Simulation summary

chlorine–strontium neutral-atom pair in isolation, lowest electronic state found, classical scattering by the repulsive part of the potential, by centre-of-mass energy by scalar-relativistic PBE0 (remark: not checked against measurements) => momentum-transfer cross section (at 100 eV) 4.25 Å², momentum-transfer cross section (at 300 eV) 2.47 Å², momentum-transfer cross section (at 1000 eV) 1.18 Å², momentum-transfer cross section (at 3000 eV) 0.561 Å²
helium–iron neutral-atom pair in isolation, lowest electronic state found, classical scattering by the repulsive part of the potential, by centre-of-mass energy by scalar-relativistic PBE0 (remark: not checked against measurements) => momentum-transfer cross section (at 100 eV) 1.14 Å², momentum-transfer cross section (at 300 eV) 0.552 Å², momentum-transfer cross section (at 1000 eV) 0.221 Å², momentum-transfer cross section (at 3000 eV) 0.0760 Å²
an isolated pair of neutral Kr and Ta atoms, lowest electronic state found, classical scattering by the repulsive part of the potential, by centre-of-mass energy by scalar-relativistic PBE0 (remark: not checked against measurements) => momentum-transfer cross section (at 100 eV) 5.11 Å², momentum-transfer cross section (at 300 eV) 3.21 Å², momentum-transfer cross section (at 1000 eV) 1.78 Å², momentum-transfer cross section (at 3000 eV) 0.989 Å²
an isolated pair of neutral Fe and Os atoms, lowest electronic state found, classical scattering by the repulsive part of the potential, by centre-of-mass energy by scalar-relativistic ωB97M-V (remark: not checked against measurements) => momentum-transfer cross section (at 100 eV) 3.93 Å², momentum-transfer cross section (at 300 eV) 2.63 Å², momentum-transfer cross section (at 1000 eV) 1.55 Å², momentum-transfer cross section (at 3000 eV) 0.869 Å²
fluorine–germanium neutral-atom pair in isolation, lowest electronic state found, classical scattering by the repulsive part of the potential, by centre-of-mass energy by scalar-relativistic Hartree-Fock (remark: not checked against measurements) => momentum-transfer cross section (at 100 eV) 2.56 Å², momentum-transfer cross section (at 300 eV) 1.52 Å², momentum-transfer cross section (at 1000 eV) 0.712 Å², momentum-transfer cross section (at 3000 eV) 0.323 Å²
helium–technetium neutral-atom pair in isolation, lowest electronic state found, classical scattering by the repulsive part of the potential, by centre-of-mass energy by scalar-relativistic LDA (remark: not checked against measurements) => momentum-transfer cross section (at 100 eV) 1.54 Å², momentum-transfer cross section (at 300 eV) 0.798 Å², momentum-transfer cross section (at 1000 eV) 0.327 Å², momentum-transfer cross section (at 3000 eV) 0.115 Å²
boron–nickel neutral-atom pair in isolation, lowest electronic state found, classical scattering by the repulsive part of the potential, by centre-of-mass energy by scalar-relativistic PBE0 (remark: not checked against measurements) => momentum-transfer cross section (at 100 eV) 1.71 Å², momentum-transfer cross section (at 300 eV) 0.993 Å², momentum-transfer cross section (at 1000 eV) 0.444 Å², momentum-transfer cross section (at 3000 eV) 0.180 Å²
krypton–lanthanum neutral-atom pair in isolation, lowest electronic state found, classical scattering by the repulsive part of the potential, by centre-of-mass energy by scalar-relativistic CCSD(T) (remark: not checked against measurements; less sure, as one determinant describes the pair poorly) => momentum-transfer cross section (at 100 eV) 5.94 Å², momentum-transfer cross section (at 300 eV) 3.55 Å², momentum-transfer cross section (at 1000 eV) 1.87 Å², momentum-transfer cross section (at 3000 eV) 0.980 Å²
fluorine–ruthenium neutral-atom pair in isolation, lowest electronic state found, classical scattering by the repulsive part of the potential, by centre-of-mass energy by scalar-relativistic Hartree-Fock (remark: not checked against measurements) => momentum-transfer cross section (at 100 eV) 2.76 Å², momentum-transfer cross section (at 300 eV) 1.64 Å², momentum-transfer cross section (at 1000 eV) 0.860 Å², momentum-transfer cross section (at 3000 eV) 0.399 Å²
chlorine–rhodium neutral-atom pair in isolation, lowest electronic state found, classical scattering by the repulsive part of the potential, by centre-of-mass energy by scalar-relativistic Hartree-Fock (remark: not checked against measurements) => momentum-transfer cross section (at 100 eV) 3.78 Å², momentum-transfer cross section (at 300 eV) 2.36 Å², momentum-transfer cross section (at 1000 eV) 1.25 Å², momentum-transfer cross section (at 3000 eV) 0.609 Å²
nitrogen–molybdenum neutral-atom pair in isolation, lowest electronic state found, classical scattering by the repulsive part of the potential, by centre-of-mass energy by scalar-relativistic ωB97M-V (remark: not checked against measurements) => momentum-transfer cross section (at 100 eV) 2.43 Å², momentum-transfer cross section (at 300 eV) 1.52 Å², momentum-transfer cross section (at 1000 eV) 0.741 Å², momentum-transfer cross section (at 3000 eV) 0.329 Å²
an isolated pair of neutral Si and Ar atoms, lowest electronic state found, classical scattering by the repulsive part of the potential, by centre-of-mass energy by scalar-relativistic PBE0 (remark: not checked against measurements) => momentum-transfer cross section (at 100 eV) 3.35 Å², momentum-transfer cross section (at 300 eV) 1.77 Å², momentum-transfer cross section (at 1000 eV) 0.766 Å², momentum-transfer cross section (at 3000 eV) 0.322 Å²
helium–antimony neutral-atom pair in isolation, lowest electronic state found, classical scattering by the repulsive part of the potential, by centre-of-mass energy by scalar-relativistic r2SCAN (remark: not checked against measurements) => momentum-transfer cross section (at 100 eV) 1.82 Å², momentum-transfer cross section (at 300 eV) 0.900 Å², momentum-transfer cross section (at 1000 eV) 0.363 Å², momentum-transfer cross section (at 3000 eV) 0.135 Å²
an isolated pair of neutral Zn and Ga atoms, lowest electronic state found, classical scattering by the repulsive part of the potential, by centre-of-mass energy by scalar-relativistic CCSD(T) (remark: not checked against measurements; less sure, as one determinant describes the pair poorly) => momentum-transfer cross section (at 300 eV) 2.31 Å²
arsenic–tellurium neutral-atom pair in isolation, lowest electronic state found, classical scattering by the repulsive part of the potential, by centre-of-mass energy by scalar-relativistic LDA (remark: not checked against measurements) => momentum-transfer cross section (at 100 eV) 4.81 Å², momentum-transfer cross section (at 300 eV) 3.04 Å², momentum-transfer cross section (at 1000 eV) 1.71 Å², momentum-transfer cross section (at 3000 eV) 0.891 Å²
argon–gold neutral-atom pair in isolation, lowest electronic state found, classical scattering by the repulsive part of the potential, by centre-of-mass energy by scalar-relativistic r2SCAN (remark: not checked against measurements) => momentum-transfer cross section (at 100 eV) 4.35 Å², momentum-transfer cross section (at 300 eV) 2.71 Å², momentum-transfer cross section (at 1000 eV) 1.49 Å², momentum-transfer cross section (at 3000 eV) 0.772 Å²
tin–barium neutral-atom pair in isolation, lowest electronic state found, classical scattering by the repulsive part of the potential, by centre-of-mass energy by scalar-relativistic r2SCAN (remark: not checked against measurements) => momentum-transfer cross section (at 100 eV) 6.11 Å², momentum-transfer cross section (at 300 eV) 3.80 Å², momentum-transfer cross section (at 1000 eV) 2.13 Å², momentum-transfer cross section (at 3000 eV) 1.13 Å²
tin–xenon neutral-atom pair in isolation, lowest electronic state found, classical scattering by the repulsive part of the potential, by centre-of-mass energy by scalar-relativistic Hartree-Fock (remark: not checked against measurements) => momentum-transfer cross section (at 100 eV) 6.15 Å², momentum-transfer cross section (at 300 eV) 3.82 Å², momentum-transfer cross section (at 1000 eV) 2.16 Å², momentum-transfer cross section (at 3000 eV) 1.14 Å²
silicon–lanthanum neutral-atom pair in isolation, lowest electronic state found, classical scattering by the repulsive part of the potential, by centre-of-mass energy by scalar-relativistic ωB97M-V (remark: not checked against measurements) => momentum-transfer cross section (at 100 eV) 4.55 Å², momentum-transfer cross section (at 300 eV) 2.61 Å², momentum-transfer cross section (at 1000 eV) 1.28 Å², momentum-transfer cross section (at 3000 eV) 0.608 Å²
an isolated pair of neutral Co and La atoms, lowest electronic state found, classical scattering by the repulsive part of the potential, by centre-of-mass energy by scalar-relativistic LDA (remark: not checked against measurements) => momentum-transfer cross section (at 100 eV) 3.88 Å², momentum-transfer cross section (at 300 eV) 2.62 Å², momentum-transfer cross section (at 1000 eV) 1.52 Å², momentum-transfer cross section (at 3000 eV) 0.814 Å²
hydrogen–iron neutral-atom pair in isolation, lowest electronic state found, classical scattering by the repulsive part of the potential, by centre-of-mass energy by scalar-relativistic MP2 (remark: not checked against measurements; less sure, as one determinant describes the pair poorly) => momentum-transfer cross section (at 100 eV) 0.739 Å², momentum-transfer cross section (at 300 eV) 0.347 Å², momentum-transfer cross section (at 1000 eV) 0.121 Å², momentum-transfer cross section (at 3000 eV) 0.0346 Å²
sodium–calcium neutral-atom pair in isolation, lowest electronic state found, classical scattering by the repulsive part of the potential, by centre-of-mass energy by scalar-relativistic Hartree-Fock (remark: not checked against measurements) => momentum-transfer cross section (at 100 eV) 3.03 Å², momentum-transfer cross section (at 300 eV) 1.51 Å², momentum-transfer cross section (at 1000 eV) 0.691 Å², momentum-transfer cross section (at 3000 eV) 0.286 Å²
lanthanum–osmium neutral-atom pair in isolation, lowest electronic state found, classical scattering by the repulsive part of the potential, by centre-of-mass energy by scalar-relativistic CCSD(T) (remark: not checked against measurements) => momentum-transfer cross section (at 100 eV) 5.39 Å², momentum-transfer cross section (at 300 eV) 3.72 Å²
oxygen–zinc neutral-atom pair in isolation, lowest electronic state found, classical scattering by the repulsive part of the potential, by centre-of-mass energy by scalar-relativistic LDA (remark: not checked against measurements) => momentum-transfer cross section (at 100 eV) 2.20 Å², momentum-transfer cross section (at 300 eV) 1.26 Å², momentum-transfer cross section (at 1000 eV) 0.616 Å², momentum-transfer cross section (at 3000 eV) 0.278 Å²
beryllium–copper neutral-atom pair in isolation, lowest electronic state found, classical scattering by the repulsive part of the potential, by centre-of-mass energy by scalar-relativistic LDA (remark: not checked against measurements) => momentum-transfer cross section (at 100 eV) 1.67 Å², momentum-transfer cross section (at 300 eV) 0.909 Å², momentum-transfer cross section (at 1000 eV) 0.383 Å², momentum-transfer cross section (at 3000 eV) 0.153 Å²
an isolated pair of neutral Se and W atoms, lowest electronic state found, classical scattering by the repulsive part of the potential, by centre-of-mass energy by scalar-relativistic ωB97M-V (remark: not checked against measurements) => momentum-transfer cross section (at 100 eV) 4.80 Å², momentum-transfer cross section (at 300 eV) 3.07 Å², momentum-transfer cross section (at 1000 eV) 1.73 Å², momentum-transfer cross section (at 3000 eV) 0.967 Å²
copper–cadmium neutral-atom pair in isolation, lowest electronic state found, classical scattering by the repulsive part of the potential, by centre-of-mass energy by scalar-relativistic CCSD(T) (remark: not checked against measurements) => momentum-transfer cross section (at 100 eV) 4.38 Å², momentum-transfer cross section (at 300 eV) 2.75 Å²
an isolated pair of neutral Co and Kr atoms, lowest electronic state found, classical scattering by the repulsive part of the potential, by centre-of-mass energy by scalar-relativistic LDA (remark: not checked against measurements) => momentum-transfer cross section (at 100 eV) 3.70 Å², momentum-transfer cross section (at 300 eV) 2.34 Å², momentum-transfer cross section (at 1000 eV) 1.30 Å², momentum-transfer cross section (at 3000 eV) 0.661 Å²
an isolated pair of neutral Ga and Rh atoms, lowest electronic state found, classical scattering by the repulsive part of the potential, by centre-of-mass energy by scalar-relativistic CCSD(T) (remark: not checked against measurements) => momentum-transfer cross section (at 100 eV) 4.25 Å², momentum-transfer cross section (at 300 eV) 2.70 Å²
an isolated pair of neutral B and Br atoms, lowest electronic state found, classical scattering by the repulsive part of the potential, by centre-of-mass energy by scalar-relativistic PBE0 (remark: not checked against measurements) => momentum-transfer cross section (at 100 eV) 2.36 Å², momentum-transfer cross section (at 300 eV) 1.25 Å², momentum-transfer cross section (at 1000 eV) 0.551 Å², momentum-transfer cross section (at 3000 eV) 0.221 Å²
palladium–iridium neutral-atom pair in isolation, lowest electronic state found, classical scattering by the repulsive part of the potential, by centre-of-mass energy by scalar-relativistic r2SCAN (remark: not checked against measurements) => momentum-transfer cross section (at 100 eV) 5.06 Å², momentum-transfer cross section (at 300 eV) 3.39 Å², momentum-transfer cross section (at 1000 eV) 2.03 Å², momentum-transfer cross section (at 3000 eV) 1.15 Å²
tellurium–iridium neutral-atom pair in isolation, lowest electronic state found, classical scattering by the repulsive part of the potential, by centre-of-mass energy by scalar-relativistic ωB97M-V (remark: not checked against measurements) => momentum-transfer cross section (at 100 eV) 5.69 Å², momentum-transfer cross section (at 300 eV) 3.79 Å², momentum-transfer cross section (at 1000 eV) 2.19 Å², momentum-transfer cross section (at 3000 eV) 1.23 Å²